Computed values

| Crystal | Case | Functional | Remark | Result |
|---|---|---|---|---|
| wurtzite Zn$_{0.67}$Mg$_{0.33}$O with 4.17% uncompensated vacancies on the oxygen sublattice | zero external stress, random alloy modelled by one Zn$_{32}$Mg$_{16}$O$_{46}$ SQS, no domain walls | HSE | the same calculation in r2SCAN+rVV10 missed its lab check | piezoelectric coefficient d$_{33}$ 12.1 pm/V; piezoelectric coefficient d$_{31}$ -5.2 pm/V; piezoelectric coefficient d$_{15}$ -7.2 pm/V; thin-film piezoelectric coefficient d33,f along c, substrate-clamped 6.88 pm/V |
| Ga$_{0.75}$Sc$_{0.25}$N (wurtzite), Lu content 2.08% of cation sites | zero external stress, random alloy modelled by one Ga$_{35}$Sc$_{12}$LuN$_{48}$ SQS, no domain walls | r2SCAN+rVV10 | this method missed its lab check | piezoelectric coefficient d$_{33}$ 9.7 pm/V; piezoelectric coefficient d$_{31}$ -3.9 pm/V; piezoelectric coefficient d$_{15}$ -3.6 pm/V; thin-film piezoelectric coefficient d33,f along c, substrate-clamped 6.05 pm/V |
| (Mg, Hf)-codoped wurtzite AlN (12.5% and 12.5% of cation sites, respectively) with consecutive basal planes filled in turn by the dopants | Al$_{36}$Mg$_6$Hf$_6$N$_{48}$ supercell, zero stress, monodomain | r²SCAN | the same calculation in r2SCAN+rVV10 missed its lab check | piezoelectric coefficient d$_{33}$ 5.6 pm/V; piezoelectric coefficient d$_{31}$ -2.3 pm/V; piezoelectric coefficient d$_{15}$ -5.0 pm/V; thin-film piezoelectric coefficient d33,f along c, substrate-clamped 3.95 pm/V |
| Hf$_{0.5}$Zr$_{0.5}$O$_2$ in the polar orthorhombic Pca2_1 structure with La replacing 3.12% and Ga replacing 3.12% of the cations, charge-balanced by vacancies on 1.56% of the O sites | zero stress, single Hf$_{15}$Zr$_{15}$LaGaO$_{63}$ SQS, single domain, axis 1 ∥ long axis, axis 3 ∥ P (fluorite reference) | HSE | not checked against measurements | piezoelectric coefficient d$_{33}$ -2.0 pm/V; piezoelectric coefficient d$_{31}$ -3.4 pm/V; piezoelectric coefficient d$_{32}$ -2.6 pm/V; piezoelectric coefficient d$_{15}$ -3.1 pm/V; piezoelectric coefficient d$_{24}$ 5.3 pm/V; thin-film piezoelectric coefficient d33,f along c, substrate-clamped -3.73 pm/V |
| C-substituted Pca2₁ HfO$_2$, 6.25% of cation sites | zero stress, single Hf$_{30}$C$_2$O$_{64}$ SQS, single domain, axis 1 ∥ long axis, axis 3 ∥ P (fluorite reference) | GGA-PBEsol | not checked against measurements | piezoelectric coefficient d$_{33}$ -0.4 pm/V; piezoelectric coefficient d$_{31}$ -2.9 pm/V; piezoelectric coefficient d$_{32}$ -1.9 pm/V; piezoelectric coefficient d$_{15}$ -2.7 pm/V; piezoelectric coefficient d$_{24}$ 6.8 pm/V; thin-film piezoelectric coefficient d33,f along c, substrate-clamped -1.86 pm/V |
| wurtzite ZnO with Li on 25% of the cation sites and Al on 25% of the cation sites | stress-free, one quasi-random Zn24Li12Al12O48 cell, single domain | HSE | the same calculation in r2SCAN+rVV10 missed its lab check | piezoelectric coefficient d$_{33}$ 10.8 pm/V; piezoelectric coefficient d$_{31}$ -4.8 pm/V; piezoelectric coefficient d$_{15}$ -8.8 pm/V; thin-film piezoelectric coefficient d33,f along c, substrate-clamped 6.80 pm/V |
| wurtzite Al0.67Sc0.33N with B on 8.33% of the cation sites | stress-free, one quasi-random Al28Sc16B4N48 cell, single domain | r²SCAN | the same calculation in r2SCAN+rVV10 missed its lab check | piezoelectric coefficient d$_{33}$ 18.7 pm/V; piezoelectric coefficient d$_{31}$ -6.7 pm/V; piezoelectric coefficient d$_{15}$ -2.5 pm/V; thin-film piezoelectric coefficient d33,f along c, substrate-clamped 10.37 pm/V |
| polar orthorhombic (Pca21) ZrO2 with Lu on 12.5% of the cation sites and compensating vacancies on 3.12% of the O sites | stress-free, one quasi-random Zr28Lu4O62 cell, single domain, axis 1 the long one and 3 along the polarization as counted from fluorite | r2SCAN+rVV10 | not checked against measurements; uncertain, as one strain is very soft; functionals disagree widely | piezoelectric coefficient d$_{33}$ -0.1 pm/V |